Calculated properties

TASK predicts that O_i in the interface region of Al2O3 on As-terminated In0.5Ga0.5As(001) (3.1 Å into the In0.5Ga0.5As from interface 1, the upper As-terminated (001) face of In0.5Ga0.5As against Al2O3, bonded to 1 As + 1 Ga at charge 0, bonded to 1 Al + 1 Ga at charge -2) (remark: one site in one model; not converged with the cell's size; its depth differs with its charge; the same calculation in HSE06 missed its lab check) has a Hubbard U of the defect level, U_eff, with q = -1 as the middle charge state of 0.35 eV.
HSE06 predicts that interstitial C near the interface of nitrided SiO2 on the polar faces of 4H-SiC (5.6 Å into the amorphous SiO2 from interface 1, the Si face, (0001), of 4H-SiC against nitrided SiO2, bonded to 1 O + 1 Si at charge +2, bonded to 1 O + 2 Si at charge -1) (remark: one site in one model; includes a wider rearrangement of the stack; not converged with the cell's size; this method missed its lab check) has a Hubbard U of the defect level, U_eff, with q = +1 as the middle charge state of 0.23 eV.
HISS gives interstitial O near the interface of amorphous HfO2 on amorphous InGaZnO4 (6.9 Å into the amorphous InGaZnO4 from interface 2, bonded to 1 In + 1 O + 1 Zn at charge 0, bonded to 1 Ga + 3 Zn at charge -2) (remark: one site in one model; includes a wider rearrangement of the stack; the defect moves or rebonds away from this site; not converged with the cell's size; its depth differs with its charge; the same calculation in HSE06 missed its lab check) a Hubbard U of the defect level, U_eff, with q = -1 as the middle charge state of -1.48 eV.